amorphous InGaZnO4 of low density (5.24 g/cm³), O atom (bonded to 1 In, 1 Ga and 1 Zn; 3.82 Å from the defect) at interstitial H (charge -1; as H on metal; nearest metals Ga at 1.5 Å, Zn at 2.7 Å, Ga at 2.8 Å, Ga at 3.0 Å and In at 3.0 Å) | HSE06 on r2SCAN geometries (remark: such values missed their lab check; a learned potential made the glass; usually not the lowest form at this charge) | quadrupole coupling C_Q of ¹⁷O 6.34 MHz